Calculated properties

At the ωB97M-V//ωB97X-D3(BJ) level, gaseous Si(GeH3)Cl2 (name: dichloro(germyl)silicon) (remark: not checked against measurements) shows an adiabatic ionisation energy of 7.12 eV.
According to optB88-vdW//rev-vdW-DF2, CH2CHCH2O adsorbed on Ru(0001) (remark: the same calculation in rev-vdW-DF2 missed its lab check) has a formation energy E_f with respect to gaseous CH4, H2O and H2 of 2.00 eV.
At the r2SCAN+rVV10 level, Hf0.5Zr0.5O2:Ga (Pca2₁, 18.8% cation-site substitution, 4.69% of O sites vacant for charge balance) (zero stress, one Hf13Zr13Ga6O61 special quasirandom structure (SQS)) shows an effective coordination number of oxygen of 3.2 and an average bond length of O of 2.087 angstrom.
According to r2SCAN+rVV10, the reaction Si-N + HCl → Si-Cl + H-N of one molecule with one Si-N bond in hydrogenated amorphous silicon carbonitride (SiCN:H) with 39% H (modelled as Si36N22C28H54) (at one 1.77 Å bond picked as typical, with the attacked Si bonded to 3 N and 1 C, and the leaving N to 3 Si at angles of 118° and 122° to the bond) (remark: the glass is a bond-switching model) has a ZPVE contribution to the reaction energy ΔEr (w.r.t. the gas-phase reactant and guest-free glass) of 0.16 eV.
According to HSE06 on r2SCAN geometries, a Zn atom (bonded to 4 O and 1 H; to 5 O without the defect; 1.80 Å from the defect) at an O vacancy holding one H (charge -1; as H on metal; the missing O was bonded to 1 In and 2 Zn; nearest metals Zn at 1.9 Å, Zn at 2.2 Å, In at 2.4 Å, In at 2.8 Å and Zn at 3.1 Å) in amorphous InGaZnO_x (In/Ga/Zn molar ratio 2/1/3) (remark: such values missed their lab check; a learned potential made the glass; it may ionize in a larger cell; metals trap two of the electrons, and in HSE06 such forms are almost never as stable as charge +1) has a ⁶⁷Zn quadrupolar coupling constant C_Q of -22.1 MHz.
At the a mean-field microkinetic model on rev-vdW-DF2 (worse than guessing on published processes) level, thermal atomic layer deposition of Mo3Si from MoO2Br2 followed by SiH3CH3 on the Si-terminated Mo3Si(110) surface (doses: 10 Pa for 2 s then 100 Pa for 10 s, with 5 s purges) (remark: this model missed its lab check; some by-products' volatility is assumed; saturation is unsure, as dense layers rebuild the surface; self-limited growth, off the film's composition, with solid C favoured) shows a net areal density of Mo atoms added per cycle at 300 °C of 0.43 atoms/nm², a net areal density of Si atoms added per cycle at 300 °C of 0.85 atoms/nm², a net areal density of Mo atoms added per cycle at 400 °C of 3.1 atoms/nm² and a net areal density of Si atoms added per cycle at 400 °C of 6.2 atoms/nm².
At the ωB97X-D3(BJ) level, gaseous RuCpMe(CO)2⁺ (doublet, cation of: dicarbonyl(cyclopentadienyl)(methyl)ruthenium) shows a ZPE of 3.833 eV.
According to transition-state theory on optB88-vdW//r2SCAN+rVV10, the reaction O-H* + HfCp2Me2 → O-Hf(C5H5)2Me* + CH4 (HfCp2Me2 = bis(cyclopentadienyl)dimethylhafnium) at a full inhibitor layer of butanethiol (bound by BuSH + OH* → C4H9S* + H2O; 3.3 per nm²) on amorphous HfO2 with 6.7 OH/nm² (cell footprint 1.19 nm², gas pressure set to 10 Pa) (remark: not checked against measurements; a spectator ligand has slipped on or left its metal; a surface atom is drawn up, over an unknown barrier; an unconfirmed saddle; one patch of a glass that a learned potential made; the separated products may be too high; with estimated vibrations) has a log10 of the net rate per site in s⁻¹ at 150 °C, ignoring competing reactions of -18.4, a log10 of the net rate per site in s⁻¹ at 250 °C, ignoring competing reactions of -15.4 and a log10 of the net rate per site in s⁻¹ at 350 °C, ignoring competing reactions of -13.4.
According to rev-vdW-DF2 with HSE06 band edges, interstitial Pt in rhombohedral LaAlO3 (R-3c) (with the pure elements as reservoirs) (remark: a lower state may be missing; not checked against measurements) has a defect formation energy E^f for a mid-gap Fermi level of 7.51 eV and a ground-state defect charge for EF − EV = Eg/2 of 2 e.
At the a collision-limit estimate on CCSD(T)//PBE0-D3(BJ) level, the gas-phase reaction ZnMe(NiPr2) → ZnMe + NiPr2 (remark: not checked against measurements) shows an upper-limit estimate of log10(k∞ / s⁻¹) at T = 200 °C of -17.3, an upper-limit estimate of log10(k∞ / s⁻¹) at T = 300 °C of -11.0 and an upper-limit estimate of log10(k∞ / s⁻¹) at T = 400 °C of -6.6.
At the B2GP-PLYP-D3(BJ)//ωB97X-D3(BJ) level, Cl atom elimination from GeCl3(OAc) upon gas-phase electron capture to leave the GeCl2(OAc)⁻ anion (remark: not checked against measurements) shows a thermochemical threshold at 0 K of 0.07 eV.
According to r2SCAN-D4//ωB97X-D3(BJ), the gas-phase dissociative ionization e⁻ + Ti(MeCp)Cl3 → Ti(MeCp)Cl2⁺ + Cl + 2 e⁻ (remark: not checked against measurements) has a thermochemical threshold at 0 K of 11.26 eV.
At the transition-state theory on PBEsol level, a single Ru atom adsorbed at the B step edge (triangular microfacet) of Rh(111) (remark: the same calculation in r2SCAN+rVV10 missed its lab check on barriers; the adatom is metastable, as it's lower once it enters or rearranges the surface; functionals disagree on its spin; the prefactor is assumed, and may be tenfold off) shows a rate constant k(25 °C) per path for descent of the step by the exchange mechanism of 8.6e+10 s⁻¹.
According to r2SCAN-D4//ωB97X-D3(BJ), gaseous Mo(NtBu)Me2 (name: (tert-butylimido)dimethylmolybdenum) (remark: not checked against measurements) has an IE_v of 7.49 eV, an adiabatic ionisation energy of 6.14 eV and a VEA of 0.55 eV.
At the ωB97M-V//ωB97X-D3(BJ) level, gaseous InBr3(C2H4) (name: tribromo(ethylene)indium) shows a Br 4p character of the orbital vacated on vertical ionization of 99 % and a root-mean-square radius of the orbital emptied on vertical ionisation of 1.9 angstrom.
According to optB88-vdW//rev-vdW-DF2, the reaction Ni(dmap)2* → Ni(dmap)* + dmap* on Ni/Si-terminated NiSi(111) (dmap: 1-dimethylamino-2-propoxide) (remark: the same calculation in rev-vdW-DF2 missed its lab check; the surface itself rearranges; DFT didn't follow the whole path) has a transition-state energy relative to the adsorbed reactant of 0.23 eV and an apparent activation energy relative to the gas-phase reactant of -2.56 eV.
According to ωB97M-V/SMD//B3LYP-D4, the aqueous cleavage of the Si-O bond of Si(CH2NH2)(OH)2-OSiH3 (a cluster model of a low-k film or a silane's monolayer) by water (helped by H3PO4) (3 extra explicit H2O, [etchant] = 1 M, associative pathway) (remark: this method missed its lab check) has a ΔE_elec of the reactant complex vs. separated reactants of -116.0 kJ/mol, a relative electronic energy of TS1 (Si–O bond forming, separated reactants = 0) of -87.6 kJ/mol, a ΔE_elec of the first intermediate (adduct) vs. separated reactants of -91.5 kJ/mol, a second-step (H transfer) transition-state electronic energy relative to the reactants at infinite separation of -67.4 kJ/mol, a ΔE_elec of INT2 (adduct) vs. separated reactants of -76.9 kJ/mol and an E_elec of the Si–O cleavage/H-transfer transition state TS3 relative to the sum of the isolated reactant energies of -62.6 kJ/mol.
According to HSE, interstitial Na in alpha-quartz SiO2 (P3221) (charge 0, spin 1/2, about C1 symmetry, nucleus: O with 2 Si at 1.60 to 1.72 Å and 1 Na at 2.18 Å, 1.72 Å from the atom with the most spin) (remark: this charge is never the stable one) has a ¹⁷O principal hyperfine coupling constant (smallest in magnitude) of -28.2 MHz, an oxygen-17 hyperfine interaction tensor eigenvalue with the middle absolute value of -28.4 MHz, a ¹⁷O HFC principal value Aii (greatest in magnitude) of -35.9 MHz and a core-polarisation term of the isotropic ¹⁷O HFCC of 1.21 MHz.
At the r2SCAN+rVV10 level, the etch step (*Si)2(*SiF)SiF + HF(g) → (*Si)2SiF2 + *SiHF (HF breaking the Si-Si dimer bond; doped with P; P in place of a subsurface Si, two bonds from the site) on dimerized Si(100)-(2×1) with one terminal Si-F bond per dimer atom (simulation box with 1.18 nm² in-plane area) (remark: this method missed its lab check on barriers; a state is metallic, and so sensitive to the k-mesh; for very heavy doping, and the dopant's effect is uncertain by about 0.1 eV) shows an activation barrier relative to the adsorbed reactants of 1.55 eV, a transition state energy ETS referenced to the free reactants of 1.14 eV and an energy barrier for the reverse reaction of 2.69 eV.
At the LAK on r2SCAN geometries level, an O vacancy (charge +1; the missing O was bonded to 2 In, 1 Ga and 1 Zn; nearest metals In at 2.0 Å, Zn at 2.2 Å, Ga at 2.3 Å, In at 2.8 Å and Zn at 3.2 Å) in amorphous InGaZnO4 (remark: not checked against measurements; a learned potential made the glass; it may ionize in a larger cell; this form is never the stable one in HSE06) shows an In, Ga and H hyperfine-induced ESR width (SD of the full spectrum about its centre) of 310.3 mT, a standard deviation of the full EPR spectrum due to In, Ga and H hyperfine splittings excluding the largest-contributing nucleus of 10.9 mT and a participation ratio (PR) of the spin density as a fraction of a roughly 170-atom cell of 0.051.
According to harmonic transition-state theory on RPBE//rev-vdW-DF2, the elementary step CNH* → NH* + C* on NbSi2(10-12) with Si termination (remark: the surface itself rearranges) has a log10 of the site-normalized backward rate constant in s⁻¹ at unit coverages, 300 °C of -1.4.
At the CCSD(T)//PBE0-D3(BJ) level, the gas-phase reaction SiCl3(OiPr) → SiHCl3 + Me2CO (remark: not checked against measurements) shows an enthalpy of reaction at 298 K of 167.8 kJ/mol.
At the transition-state theory on optB88-vdW//r2SCAN+rVV10 level, MoO2Cl2 adsorbed on a full inhibitor layer of butanethiol (bound by BuSH + OH* → C4H9S* + H2O; 4.1 per nm²), less one molecule per cell, on a-WO3 surface (4.1 OH nm⁻²) representing the native oxide of tungsten (cell footprint 1.46 nm², gas pressure set to 10 Pa) (remark: not checked against measurements; one patch of a glass that a learned potential made; with estimated vibrations) shows a log10 of the equilibrium fractional coverage by the intact molecule at 400 °C, ignoring reactions of -6.6.
According to transition-state theory on rev-vdW-DF2//r2SCAN+rVV10 (no better than guessing on published processes), the initial uptake of tetrakis(dimethylamido)hafnium after the inhibitor 3-hexyne (100 Pa; a layer with a one-molecule gap in each cell wherever it stays) on uncovered W(110) compared with OH/NH-terminated β-Si3N4(0001) (6.0 and 6.0 per nm² respectively) (precursor gas at 10 Pa) (remark: this method missed its lab check on sticking probabilities; first steps on ideal surfaces, not a film's selectivity; the slab has a lower form; this approach missed its lab check on selectivity; uptake on W(110) is rough) has a log₁₀ of the uptake selectivity ratio, W(110) over hydroxylated Si3N4, at 150 °C of -10.4, a log₁₀ of the uptake selectivity ratio, W(110) over hydroxylated Si3N4, at 250 °C of -10.5 and a log₁₀ of the uptake selectivity ratio, W(110) over hydroxylated Si3N4, at 350 °C of -10.2.
At the rev-vdW-DF2 level, the reaction Al(CH3)ClF* → Al(CH3)F* + Cl* on Al-terminated Al3Ti(110) shows a transition-state Al–Cl bond length for the bond being broken of 3.14 angstrom, a ν‡ (magnitude of the imaginary frequency, fixed slab) of 68 cm-1, a net atomic Bader charges summed over the adsorbate in the transition state of -1.28 e and a ZPE(TS) − ZPE(reactant state) of -0.01 eV.
According to HISS, an O vacancy near an interface of the HfO2/SiO2/Si(110) stack (1.0 Å into the amorphous SiO2 from interface 2, the first interface of SiO2 with HfO2, at a site bonded to 2 Hf + 1 Si) (remark: one site in one model; a metastable level in HSE06; includes a wider rearrangement of the stack; the same calculation in HSE06 missed its lab check) has an E(+2/+1) − EV, with EV of Si of 0.41 eV.
At the r²SCAN level, an O atom (bonded to 2 In and 2 Ga; 2.88 Å from the defect) at an O vacancy (charge 0; the missing O was bonded to 3 In; nearest metals In at 1.7 Å, In at 1.9 Å, In at 2.6 Å, Ga at 3.4 Å and Ga at 3.5 Å) in amorphous In-Ga oxide (In:Ga = 1:1) (remark: not checked against measurements; a learned potential made the glass; with the core hole its sign may differ) shows an initial-state ΔBE(O 1s) vs. the O mean in the defect-free film of 0.73 eV and an O 1s binding energy shift in the initial-state approximation, relative to the same atom without the defect of -0.02 eV.
At the ωB97X-D3(BJ) level, gaseous ZrO⁺ (doublet, cation of: zirconium monoxide) shows a ZPE of 0.066 eV and an ω_harm of 1066 cm-1.
At the PBE0-D4//rev-vdW-DF2 level, gaseous Cd2I4 in the saturated vapor over solid CdI2 (layered structure, space group P-3m1, 1 formula unit per primitive cell) (remark: the same calculation in rev-vdW-DF2 missed its lab check on differences between like compounds; melting and decomposition are ignored) shows a mole fraction at the temperature giving a vapor pressure of 1 Torr of 0.0050.
According to r2SCAN+rVV10//rev-vdW-DF2, the reaction NH3* + F* → NH2* + HF* on Al/Rh-terminated RhAl(110) (remark: not checked against measurements) has a surface reaction energy ΔE, each adsorbate in its own cell of 1.05 eV.
At the r2SCAN+rVV10//rev-vdW-DF2 level, the MoSi2(110) surface step SiF3I(a) → SiF3(a) + I(a) (tetragonal phase, Mo/Si-terminated) (remark: the same calculation in rev-vdW-DF2 missed its lab check; DFT didn't follow the whole path) shows a transition-state energy relative to the adsorbed reactant of 0.18 eV and an apparent activation energy relative to the gas-phase reactant of -0.65 eV.
At the rev-vdW-DF2 level, atomic C adsorbed on Al/Sc-terminated Al3Sc(111) precovered with 13.8 Al per nm² (slab area 1.16 × 10⁻¹⁴ cm² per cell) shows a minimum adsorbate–surface C–Al distance of 1.93 angstrom and a minimum adsorbate–surface C–Sc distance of 2.44 angstrom.